First-principles data

Task: estimate the TASK on r2SCAN+rVV10 geometries result for a shorted metal-ferroelectric-metal structure of Pca2_1 Hf₀.₅Zr₀.₅O₂(111) with Ru(0001) as top and bottom electrodes (6 cation planes thick, ordered alloy, hcp Ru strained to fit the film, abrupt single-domain model, polarization counted from cubic fluorite, with Al in place of the metal of the electrode's first plane at its top interface, polarized toward the top interface) (remark: not checked against measurements).
Answer: shift of the top interface's electron barrier from the unmodified interface's -0.66 eV